r²SCAN predicts that Ga<sub>4</sub>Ir<sub>2</sub>RhCa (space group No. 166) has a mean atomic volume of 16.8 Å^3/atom.
r²SCAN predicts that Ga<sub>5</sub>AgMg<sub>4</sub> (space group No. 123) has a mean atomic volume of 18.0 Å^3/atom.
r²SCAN+rVV10 gives La<sub>4</sub>SbSe<sub>3</sub> (space group No. 139) a mean atomic volume of 29.9 Å^3/atom.
r²SCAN+rVV10 gives IrLa<sub>4</sub>Te<sub>3</sub> (space group No. 13) a mean atomic volume of 32.9 Å^3/atom.